{"compound": "InTaO4", "space_group": "C2/m", "system": "(001) surface plane, 13.2 Å thin film", "method": "SevenNet-l3i5 (machine-learned potential)", "surface formation energy [J/m²]": 1.0}
{"compound": "K5H4F", "space_group": "Immm", "system": "(100) surface plane, 7.8 Å thin film", "method": "DFT-HSE06", "surface formation energy [J/m²]": 0.3}
{"compound": "Sn5S6", "space_group": "C2/m", "system": "(010) surface, 16.9 Å film", "method": "optB86b-vdW", "remark": "doubtful: it includes the strain energy of another functional's geometry", "surface formation energy [J/m²]": 0.6}
{"compound": "AcHO2", "space_group": "P21/m", "system": "(100) surface plane, 4.3 Å thin film", "method": "SevenNet-0 (machine-learned potential)", "surface formation energy [J/m²]": 0.4}
{"compound": "HgZn2S3", "space_group": "Fdd2", "system": "(010) surface plane, 17.6 Å thin film", "method": "MACE-MPA-0+D3(BJ) (machine-learned potential)", "surface formation energy [J/m²]": 0.5}
{"compound": "ordered In0.25Al0.75Sb", "space_group": "R3m", "system": "(11-20) surface plane, 8.8 Å thin film", "method": "N12", "remark": "doubtful: it includes the strain energy of another functional's geometry", "surface formation energy [J/m²]": 0.5}
{"compound": "HfZn8", "space_group": "I4/mmm", "system": "(100) surface plane, 8.3 Å thin film", "method": "DFT-PBEsol", "surface formation energy [J/m²]": 1.1}
{"compound": "Rb3CrH6", "space_group": "Fm-3m", "system": "(110) surface plane, 9.3 Å thin film", "method": "r²SCAN+rVV10", "remark": "doubtful: it includes the strain energy of another functional's geometry", "surface formation energy [J/m²]": 0.5}
{"compound": "CuSiAsS", "space_group": "R3m", "system": "(11-20) surface plane, 7.5 Å thin film", "method": "HISS", "remark": "doubtful: it includes the strain energy of another functional's geometry", "surface formation energy [J/m²]": 0.7}
{"compound": "WSb2S", "space_group": "C2/m", "system": "(110) surface plane, 6.3 Å thin film", "method": "DFT-r2SCAN", "surface formation energy [J/m²]": 0.9}
{"compound": "PtCu2Al", "space_group": "C2/m", "system": "(010) surface plane, 6.9 Å thin film", "method": "DFT-PBEsol", "surface formation energy [J/m²]": 2.1}
{"compound": "MgScGa", "space_group": "Pnma", "system": "(001) surface plane, 12.4 Å thin film", "method": "PET-OMAD-S (machine-learned potential)", "surface formation energy [J/m²]": 1.3}
{"compound": "Zr2Ge", "space_group": "I4/mmm", "system": "(100) surface plane, 3.9 Å thin film", "method": "r²SCAN+rVV10", "surface formation energy [J/m²]": 2.0}
{"compound": "Li2O", "space_group": "Pnma", "system": "(001) surface, 14.6 Å film", "method": "DFT-PBEsol", "surface formation energy [J/m²]": 0.7}
{"compound": "Al3BN2P2", "space_group": "P3m1", "system": "(11-20) surface plane, 6.6 Å thin film", "method": "DFT-HSE06", "remark": "doubtful: it includes the strain energy of another functional's geometry", "surface formation energy [J/m²]": 0.6}
{"compound": "CoAuSn4", "space_group": "P4/mmm", "system": "(101) surface plane, 7.4 Å thin film", "method": "PET-OMat-S (machine-learned potential)", "surface formation energy [J/m²]": 0.4}
{"compound": "Fe5O8", "space_group": "C2/m", "system": "(110) surface plane, 14.3 Å thin film", "method": "DFT-PBEsol", "surface formation energy [J/m²]": 1.1}
{"compound": "TiPdIn", "space_group": "P63/mmc", "system": "(10-10) surface plane, 8.0 Å thin film", "method": "DFT-HSE06", "remark": "doubtful: it includes the strain energy of another functional's geometry", "surface formation energy [J/m²]": 1.8}
{"compound": "Ti2MoPd", "space_group": "Fm-3m", "system": "(110) surface, 8.8 Å film", "method": "EAM (force field)", "surface formation energy [J/m²]": 1.5}
{"compound": "SrSeO4", "space_group": "P21/c", "system": "(001) surface plane, 3.5 Å thin film", "method": "mBEEF", "remark": "doubtful: it includes the strain energy of another functional's geometry", "surface formation energy [J/m²]": 0.4}
{"compound": "W2IrRh", "space_group": "I4/mmm", "system": "(100) surface, 9.7 Å film", "method": "rMS-RPBEl", "remark": "doubtful: it includes the strain energy of another functional's geometry", "surface formation energy [J/m²]": 3.5}
{"compound": "ZrRh3Zn2", "space_group": "P-3m1", "system": "(10-10) surface plane, 3.8 Å thin film", "method": "PET-MAD-S 1.6 (machine-learned potential)", "surface formation energy [J/m²]": 2.1}
{"compound": "CoNi4Cu5", "space_group": "C2/m", "system": "(100) surface plane, 12.4 Å thin film", "method": "EAM (force field)", "surface formation energy [J/m²]": 1.9}
{"compound": "Cd3S2Te", "space_group": "Fdd2", "system": "(010) surface plane, 19.2 Å thin film", "method": "r²SCAN+D4+SOC", "remark": "doubtful: it includes the strain energy of another functional's geometry", "surface formation energy [J/m²]": 0.4}